{"compound": "AlTi2HfN", "space_group": "P4/mmm", "method": "r2SCAN", "field gradient Vzz (N) [×10²¹ V/m²]": 1.67, "field gradient's asymmetry (N)": 0.02, "quadrupole coupling size (N) [MHz]": 0.826, "highest NQR line (N) [MHz]": 0.623}
{"compound": "Pm4N2S3", "space_group": "C2/m", "method": "r2SCAN", "field gradient Vzz (N) [×10²¹ V/m²]": -1.78, "field gradient's asymmetry (N)": 0.14, "quadrupole coupling size (N) [MHz]": 0.877, "highest NQR line (N) [MHz]": 0.688}
{"compound": "FeSb2F12", "space_group": "P-1", "method": "r²SCAN+U+rVV10", "field gradient Vzz (Fe) [×10²¹ V/m²]": 20.3, "field gradient's asymmetry (Fe)": 0.10, "field gradient Vzz (Sb) [×10²¹ V/m²]": 5.04, "field gradient's asymmetry (Sb)": 0.26, "quadrupole coupling size (Sb) [MHz]": 66.1, "highest NQR line (Sb) [MHz]": 19.6}
{"compound": "CuIrAsO6", "space_group": "C2/c", "method": "r²SCAN+U", "field gradient Vzz (Cu) [×10²¹ V/m²]": -20.8, "field gradient's asymmetry (Cu)": 0.16, "quadrupole coupling size (Cu) [MHz]": 110, "highest NQR line (Cu) [MHz]": 55.5, "field gradient Vzz (As) [×10²¹ V/m²]": 3.12, "field gradient's asymmetry (As)": 0.17}
{"compound": "Zn5Pd2La", "space_group": "Immm", "method": "r2SCAN", "field gradient Vzz (La) [×10²¹ V/m²]": 11.2, "field gradient's asymmetry (La)": 0.55, "quadrupole coupling size (La) [MHz]": 55.9, "highest NQR line (La) [MHz]": 11.6, "field gradient Vzz (Pd) [×10²¹ V/m²]": 2.62, "field gradient's asymmetry (Pd)": 0.72}
{"compound": "CaHfP2O8", "space_group": "Pnma", "method": "r2SCAN", "field gradient Vzz (Ca) [×10²¹ V/m²]": -4.70, "field gradient's asymmetry (Ca)": 0.70, "quadrupole coupling size (Ca) [MHz]": 4.64, "highest NQR line (Ca) [MHz]": 0.942, "field gradient Vzz (Hf) [×10²¹ V/m²]": -14.9, "field gradient's asymmetry (Hf)": 0.67}
{"compound": "HgBiBr5", "space_group": "C2/c", "method": "r²SCAN+rVV10", "field gradient Vzz (Bi) [×10²¹ V/m²]": -20.5, "field gradient's asymmetry (Bi)": 0.31, "quadrupole coupling size (Bi) [MHz]": 209, "highest NQR line (Bi) [MHz]": 34.6}
{"compound": "CdCu2GeTe2Se2", "space_group": "Fmm2", "method": "r²SCAN+rVV10", "field gradient Vzz (Ge) [×10²¹ V/m²]": 1.84, "field gradient's asymmetry (Ge)": 0.99, "quadrupole coupling size (Ge) [MHz]": 8.71, "highest NQR line (Ge) [MHz]": 1.33, "field gradient Vzz (Te) [×10²¹ V/m²]": 43.8, "field gradient's asymmetry (Te)": 0.46}
{"compound": "C19H15FO2", "space_group": "P-1", "method": "r²SCAN+rVV10", "field gradient Vzz (F) [×10²¹ V/m²]": 27.4, "field gradient's asymmetry (F)": 0.19}
{"compound": "BiCu3O8Se2Cl", "space_group": "Pmmn", "method": "r²SCAN+U+rVV10", "field gradient Vzz (Cl) [×10²¹ V/m²]": -4.66, "field gradient's asymmetry (Cl)": 0.05, "quadrupole coupling size (Cl) [MHz]": 9.20, "highest NQR line (Cl) [MHz]": 4.60}
{"compound": "BiPd5Se", "space_group": "P4/mmm", "method": "r2SCAN", "field gradient Vzz (Bi) [×10²¹ V/m²]": 1.94, "field gradient's asymmetry (Bi)": 0.00, "quadrupole coupling size (Bi) [MHz]": 19.8, "highest NQR line (Bi) [MHz]": 3.30, "field gradient Vzz (Se) [×10²¹ V/m²]": 8.48, "field gradient's asymmetry (Se)": 0.00}
{"compound": "Ti6WAl5", "space_group": "Cmmm", "method": "r2SCAN", "field gradient Vzz (W) [×10²¹ V/m²]": 20.1, "field gradient's asymmetry (W)": 0.62}
{"compound": "CsH5P2O6", "space_group": "C2/c", "method": "r2SCAN", "field gradient Vzz (Cs) [×10²¹ V/m²]": -5.12, "field gradient's asymmetry (Cs)": 0.50, "quadrupole coupling size (Cs) [MHz]": 0.425, "highest NQR line (Cs) [MHz]": 0.089, "field gradient Vzz (P) [×10²¹ V/m²]": 3.24, "field gradient's asymmetry (P)": 0.72}
{"compound": "CdBiSb", "space_group": "C2", "method": "r²SCAN+rVV10", "field gradient Vzz (Cd) [×10²¹ V/m²]": -22.3, "field gradient's asymmetry (Cd)": 0.28, "field gradient Vzz (Bi) [×10²¹ V/m²]": -30.7, "field gradient's asymmetry (Bi)": 0.28, "quadrupole coupling size (Bi) [MHz]": 313, "highest NQR line (Bi) [MHz]": 51.9}
{"compound": "RaH4P2O4", "space_group": "Ccce", "method": "r²SCAN+rVV10", "field gradient Vzz (P) [×10²¹ V/m²]": -0.64, "field gradient's asymmetry (P)": 0.56, "field gradient Vzz (O) [×10²¹ V/m²]": 7.71, "field gradient's asymmetry (O)": 0.09, "quadrupole coupling size (O) [MHz]": 4.77, "highest NQR line (O) [MHz]": 1.43}
{"compound": "Na2BeGeTe4", "space_group": "I-4", "method": "r²SCAN+rVV10", "field gradient Vzz (Be) [×10²¹ V/m²]": 0.22, "field gradient's asymmetry (Be)": 0.00, "quadrupole coupling size (Be) [MHz]": 0.276, "highest NQR line (Be) [MHz]": 0.138, "field gradient Vzz (Ge) [×10²¹ V/m²]": 2.00, "field gradient's asymmetry (Ge)": 0.00}